Compound; System; Theory; Remark; Orientationally averaged static dielectric constant; Total (electronic + ionic) dielectric constant along a; b-axis static k value; Zero-frequency relative permittivity for E ∥ c
perovskite BaTiO3 with 4 K at Ba sites and 4 Ta at Ti sites among 8 formula units; one quasi-random cell, stress-free, space group Cc, pseudocubic axes a ≤ b ≤ c, single domain at 0 K and fixed strain; PBEsol; "the same calculation in r2SCAN+rVV10 missed its lab check; the cell is polar, so this may be a frozen ferroelectric's response"; 89.5; 125; 71.5; 71.5